{"formula": "TiSi₂", "sg": "Cmcm", "case": "solute Mg atoms, chemical potentials bounded by the elemental phases or spontaneous vacancy formation, competing compounds not considered", "xc": "PBEsol on r²SCAN geometries", "remark": "not checked against measurements", "activation energy for interstitial diffusion at equilibrium under Ti-rich conditions, referenced to the most stable site [eV]": 6.29, "activation energy for interstitial diffusion at equilibrium under Si-rich conditions, referenced to the most stable site [eV]": 5.28}
{"formula": "oxidative addition reaction IrCl₃ + CH₃CH₂I → Ir(C₂H₅)Cl₃I in the gas phase", "xc": "transition-state theory with Eckart tunneling on ωB97M-V//ωB97X-D3(BJ)", "remark": "this method missed its lab check on rates; part of the path wasn't followed, so the barrier may be higher; needs a change of spin, so may be far slower; another path, which needs no crossing of spins, may set the rate; overstated, as the saddle lies below the reactants; may be far slower at low pressure; strong spin-orbit coupling is left out; backside and radical paths weren't searched", "decadic logarithm of the fraction of reactive collisions for the singlet pathway in the infinite-pressure limit at 100 °C": -5.4, "decadic logarithm of the fraction of reactive collisions for the singlet pathway in the infinite-pressure limit at 200 °C": -5.6, "decadic logarithm of the fraction of reactive collisions for the singlet pathway in the infinite-pressure limit at 300 °C": -5.8, "decadic logarithm of the fraction of reactive collisions for the singlet pathway in the infinite-pressure limit at 400 °C": -5.9}
{"formula": "Al vacancy near the interface of Si₃N₄ on the polar faces of Al₀.₂₅Ga₀.₇₅N", "case": "1.4 Å into the Al0.25Ga0.75N from interface 2, the N face, (000-1), of Al0.25Ga0.75N against Si3N4, at a site bonded to 4 N, Fermi level at the VBM of Al0.25Ga0.75N, against fcc Al", "xc": "HSE06 hybrid DFT", "remark": "one site in one model; includes a wider rearrangement of the stack; a broken-symmetry spin state; a hybrid's energy for a metal is a doubtful reference; not checked against measurements", "formation energy (q = 0) [eV]": 8.46}
{"formula": "InAlP₂", "sg": "P4̄m2", "case": "Ge substituting for P (Ge_{P})", "xc": "DD-RSH-CAM", "remark": "this method missed its lab check on levels", "ZPL of the conduction-band-to-defect transition (initial charge state 0) [eV]": 1.61, "Franck–Condon relaxation energy on electron trapping by the 0 charge state [eV]": 0.30, "mean phonon energy of the q → q − 1 electron-capture transition with q = 0 [meV]": 29, "lower limit of the Huang-Rhys parameter for electron capture at q = 0": 10.4, "classical NMP barrier (e⁻ capture, initial charge state 0) [eV]": 1.40, "free-to-bound emission peak (radiative electron capture, initial q = 0) [eV]": 1.30}
{"formula": "amorphous form of In₂O₃", "case": "H atom (of a hydroxyl; nearest O at 0.977 and 2.32 Å; its O has In at 2.32 Å (which has 6 O), In at 2.32 Å (5 O), In at 2.38 Å (5 O)) at an O vacancy holding two H (charge +2; as one H on metal and a hydroxyl; the missing O was bonded to 4 In; nearest metals In at 2.1 Å, In at 2.1 Å, In at 2.4 Å, In at 2.6 Å and In at 3.5 Å)", "xc": "LAK on r²SCAN geometries", "remark": "such values missed their lab check, which had only other elements; a learned potential made the glass", "²H NMR quadrupolar coupling parameter C_Q [MHz]": 0.268, "electric field gradient asymmetry parameter": 0.05}
{"formula": "theta-Al₂O₃", "sg": "C2/m", "case": "Hf substituting for Al (Hf_{Al}), charge 0, spin 1/2, on the Al site with 6 O at a mean 1.93 Å, about Cs symmetry, nucleus: O with 3 Al at 1.75 to 1.88 Å, 3.43 Å from the atom with the most spin", "xc": "HSE06 hybrid DFT", "¹⁷O isotropic hyperfine coupling constant [MHz]": -29.1, "¹⁷O anisotropic hfi parameter (A∥ − a)/2 [MHz]": -2.67, "e²qQ/h for ¹⁷O [MHz]": 2.95, "asymmetry parameter η": 0.23, "site spin magnetisation (Voronoi-cell integration) [electrons]": 0.040, "s-orbital spin population in the atom's PAW sphere [electrons]": 0.003}
{"formula": "diffusion of the pair of substitutional C and a vacancy on N sites along the Σ13 (510)[001] symmetric tilt grain boundary in rock-salt TiN", "xc": "r2SCAN meta-GGA", "remark": "not checked against measurements", "segregation energy of the defect from the TiN lattice interior (negative = trapped at the boundary) [eV]": -0.20}
{"formula": "N_O point defect close to the interface of amorphous Al₂O₃ on amorphous In₃GaZn₂O₈", "case": "6.9 Å from interface 1 in a-In₃GaZn₂O₈, coordinated by 1 Ga, 1 In and 2 Zn", "xc": "TASK", "remark": "one site in one model; shallow levels aren't counted; includes a wider rearrangement of the stack; a more oxidized form may be more stable", "stable defect charge at E_F − E_V = 0, with E_V that of a-In₃GaZn₂O₈ [e]": 5, "q at E_F = E_CBM of amorphous In₃GaZn₂O₈ [e]": -1}
{"formula": "Ta₅N₆", "sg": "P6₃/mcm", "case": "O at a vacancy trap on the N sublattice", "xc": "PBEsol on rescaled r²SCAN geometries", "remark": "not checked against measurements; the real crystal is probably full of vacancies, unlike this ideal one", "log₁₀(N_vac/N_host) for a trapped O fraction of 0.5 at T = 100 °C": -64.8, "log₁₀(N_vac/N_host) for a trapped O fraction of 0.5 at T = 400 °C": -36.2, "log₁₀(N_vac/N_host) for a trapped O fraction of 0.5 at T = 800 °C": -23.0}
{"formula": "amorphous In-Ga-Zn oxide (In:Ga:Zn = 3:2:1)", "case": "In atom (bonded to 6 O; 2.53 Å from the defect) at interstitial H (charge -1; as a hydroxyl; nearest metals Ga at 2.4 Å, In at 2.5 Å, In at 2.8 Å, In at 3.0 Å and In at 3.6 Å)", "xc": "HSE06 on r²SCAN geometries", "remark": "such values missed their lab check, which had only other elements; a learned potential made the glass; it may ionize in a larger cell; metals trap two of the electrons, and in HSE06 such forms are almost never as stable as charge +1", "¹¹⁵In nuclear quadrupole coupling constant (C_Q) [MHz]": 126}
{"formula": "amorphous In-Ga-O with In:Ga = 2:1", "case": "O atom (bonded to 3 In; 3.43 Å from the defect) at an O vacancy with one H 4.1 Å away (charge -1; as H on metal; the missing O was bonded to 1 In and 2 Ga; the metals nearest to the vacant site are In at 1.6 Å, In at 1.6 Å, In at 2.9 Å, In at 3.2 Å and Ga at 3.5 Å)", "xc": "HSE06 on r²SCAN geometries", "remark": "such values missed their lab check; a learned potential made the glass; metals trap two of the electrons, and in HSE06 such forms are almost never as stable as charge +1; the sign means little, as η is near 1", "¹⁷O NMR quadrupolar coupling parameter C_Q [MHz]": -4.51}
{"formula": "beta-Ga₂O₃", "sg": "C2/m", "case": "Be substituting for Ga neighboring F substituting for O (Be_{Ga}–F_{O}), charge +1, at a 4-fold site of Ga and a 3-fold site of O, C1 symmetry, local vibrational mode: the only one, mainly a stretch of O-Be", "xc": "r2SCAN meta-GGA", "remark": "its lab check passed, but had no case like this; a nearby empty level may soften the modes too much; may lie within the host's longitudinal optical band", "harm. freq. [cm^-1]": 836, "harmonic vibrational frequency with ¹⁸O substituted for ¹⁶O at an O site 1.58 Å from the defect Be atom [cm^-1]": 827}
{"formula": "the reaction HCOOH* → HCOO* + H* on Mo(110) precovered with 2.3 (EtCp) per nm²", "case": "1.75 nm² cell", "xc": "harmonic transition-state theory on optB88-vdW//rev-vdW-DF2", "remark": "the same calculation in rev-vdW-DF2 missed its lab check on clean surfaces' barriers; any barrier to entering the layer is left out", "decadic logarithm of the reactive sticking coefficient at 300 °C in the absence of blocking by the layer": 0.0}
{"formula": "α-GaN", "case": "Cd substituting for Ga neighboring S substituting for N (Cd_{Ga}–S_{N}), charge +1, spin 1/2, about C1 symmetry, nucleus: Ga with 4 N at 1.94 Å, 1.94 Å from the atom with the most spin", "xc": "PBEsol on HSE06 geometries", "remark": "the isotropic part lacks core polarization", "isotropic hyperfine parameter a(⁶⁹Ga) [MHz]": -41.6, "b(⁶⁹Ga) (axial hf term, A∥ = a + 2b) [MHz]": 1.70}
{"formula": "amorphous Ga-Zn oxide (Ga:Zn = 1:2)", "case": "Ga atom (bonded to 4 O; 2.97 Å from the defect) at an O vacancy holding one H (charge +1; as H on metal; the missing O was bonded to 2 Ga and 1 Zn; nearest metals Ga at 2.1 Å, Zn at 2.3 Å, Ga at 2.4 Å, Ga at 3.0 Å and Zn at 3.2 Å)", "xc": "r2SCAN meta-GGA", "remark": "such values missed their lab check; a learned potential made the glass; includes a lasting rearrangement of the glass", "nuclear quadrupole coupling constant C_Q of ⁷¹Ga [MHz]": 7.3, "electric field gradient asymmetry parameter": 0.80}
{"formula": "Ti-doped antipolar orthorhombic Pbca ZrO₂ with 12.5% of the cation sites occupied by Ti", "case": "film constrained in plane to the (111) net of the polar phase, biaxially strained by -2%, own lowest-energy orientation, alloy modeled by one Zr₂₈Ti₄O₆₄ SQS", "xc": "HSE06 on r²SCAN+rVV10 geometries", "remark": "not checked against measurements", "HOMO offset relative to the polar Pca2_1 film, with levels aligned at the anions [eV]": -0.12, "CBM relative to the polar Pca21 film's CBM, anion-aligned [eV]": -0.14}